{"compound": "am-InGaZnO4 with a surface OH concentration of 6.9 per nm²", "system": "O atom (in ClMoO2; bonded to Mo; accepting an H bond from O; one of 2 alike) of the adsorbed product of the step O-H* + MoO2Cl2 → O-MoO2Cl* + HCl, at a coverage of 0.86/nm²", "method": "r2SCAN on r2SCAN+rVV10 geometries", "remark": "one small patch, and a learned potential made the glass; the surface is metastable, as it has a lower form; the product may have lower forms; less sure, as electrons probably drifted into a level that the hole pulls down", "Bader charge on O in the core-hole state, including the charge of the hole [e]": -0.57, "core-hole-induced increase in the adsorbate's Bader electron count (overestimates CT)": 0.36}
{"compound": "cubic Y2O3", "space_group": "Ia-3", "system": "Al on Y's site, on the 8a site with 6 O neighbours at a mean 2.28 Å", "method": "DFT-HSE06", "remark": "this charge state isn't settled", "Al–O nearest-neighbour bond length for charge +4 [Å]": 1.75, "off-center distance of the Al dopant, charge state +4 [Å]": 0.74, "Al–O nearest-neighbour bond length for charge +3 [Å]": 1.76, "off-center distance of the Al dopant, charge state +3 [Å]": 0.65, "Al–O nearest-neighbour bond length for charge +2 [Å]": 1.78, "off-center distance of the Al dopant, charge state +2 [Å]": 0.60}